{"formula": "LuScS₂Br₂", "case": "iodine substitutional on bromine (IBr) (next to 2 Lu) in a sheet, 1 out of 12", "xc": "r²SCAN", "ΔE_sub [eV]": 0.64}
{"formula": "(0 0 1)-oriented SrIrSi surface", "sg": "P2₁3", "case": "thickness t = 12.9 Å", "xc": "PBEsol", "specific surface energy [J/m^2]": 1.09}
{"formula": "PbCd3Se2Te2", "sg": "Cm", "case": "P substituting for Se (4-fold site), 1 in 8", "xc": "HSE06", "remark": "doubtful: it includes the strain energy of another functional's geometry", "ΔE_sub [eV]": 1.85}
{"formula": "RuAg₆Ir₂", "sg": "Immm", "xc": "PBEsol+DMFT", "largest local d moment surviving at long times in the paramagnet [Bohr magnetons]": 0.767, "max. instantaneous d moment [Bohr magnetons]": 1.683, "quasi-particle mass in units of the bare band mass": 1.397}
{"formula": "MnP-type IrSi", "sg": "Pnma", "case": "(010) surface, 6.5 Å film", "xc": "HSE06", "remark": "doubtful: it includes the strain energy of another functional's geometry", "specific surface energy [J/m^2]": 2.09}
{"formula": "MnB2", "sg": "P6/mmm", "case": "N substituting for B, 1 in 16", "xc": "optB86b-vdW", "remark": "doubtful: it includes the strain energy of another functional's geometry", "ΔE_sub [eV]": 1.85}
{"formula": "(101̄0)-oriented CaSb surface", "sg": "P6₃/mmc", "case": "thickness t = 4.1 Å", "xc": "LDA", "remark": "doubtful", "work function [eV]": 3.08}
{"formula": "PbAt₂", "sg": "Cmc2₁", "xc": "r²SCAN+rVV10", "incompressibility [GPa]": 15}
{"formula": "Ta5Mo4Ni", "sg": "P4/mmm", "case": "(101) surface, 9.4 Å film", "xc": "r²SCAN", "work function [eV]": 3.56}
{"formula": "Ti4VGe3", "sg": "C2/c", "case": "W substituting for V, 1 in 4", "xc": "OFR2", "density of electronic states g(E) within roughly 0.4 eV on either side of the Fermi level [states/eV per atom]": 0.805}
{"formula": "TlAt", "sg": "Fm3̄m", "case": "neutral astatine-site vacancy (VAt), simulation box of 32 atoms", "xc": "HSE06", "calculated energy gap between occupied and unoccupied states [eV]": 0.000}
{"formula": "Al₆AsP₅", "sg": "R3", "xc": "WC", "photon energy at which the absorption coefficient reaches 10 μm⁻¹ [eV]": 3.093, "reflectance at 589 nm [%]": 29.91, "real part of the complex refractive index at 589 nm": 3.414, "absorption index k at 589 nm": 0.000, "absorption index k at 193 nm": 2.677}
{"formula": "(1 0 0)-oriented Pd₃Au₂AgSn₆ surface", "sg": "C2/m", "case": "thickness t = 19.8 Å", "xc": "PBEsol", "density of electronic states g(E) within roughly 0.2 eV on either side of the Fermi level [states/eV per atom]": 0.368}
{"formula": "NbMoS₂Se₂", "case": "tellurium substitutional on sulfur (TeS) (next to 1 Mo and 2 Nb) in a sheet, 1 out of 12", "xc": "r²SCAN+SOC", "remark": "doubtful: it includes the strain energy of another functional's geometry", "ΔE_sub [eV]": 1.11}
{"formula": "(1 0 0)-oriented Cd₂ZnSeTe₂ surface", "sg": "I4̄m2", "case": "thickness t = 11.0 Å", "xc": "HSEsol", "electron affinity (EA) [eV]": 3.83}
{"formula": "Pt₂NiAg", "sg": "P4/mmm", "xc": "optPBE-vdW", "total magnetic moment per atom [μB/atom]": 0.31}